Computed values

| Crystal | Theory | Remark | Interlayer mass-transport rate per path, exchange mechanism, downward, at 25 °C [s⁻¹] | Interlayer mass-transport rate per path, exchange mechanism, downward, at 100 °C [s⁻¹] | Interlayer mass-transport rate per path, exchange mechanism, downward, at 250 °C [s⁻¹] | Interlayer mass-transport rate per path, exchange mechanism, downward, at 400 °C [s⁻¹] |
|---|---|---|---|---|---|---|
| single Ru adatom at a type-A step edge (square microfacet) of Ru(0001) with every third edge atom replaced by Mn | transition-state theory on RPBE with PBEsol's prefactor | the same calculation in r2SCAN+rVV10 missed its lab check on barriers; the added element's arrangement is assumed; the prefactor is assumed, and may be tenfold off | 29000 | 1.2e+06 | 8.6e+07 | 9.2e+08 |